First-principles data

TiSi5N8 (I-4, #82) (pressure: 6 GPa) was studied in GFN1-xTB (tight binding) (remark: doubtful), where its harmonic mean of the directional hole effective masses equals 2.707 m₀.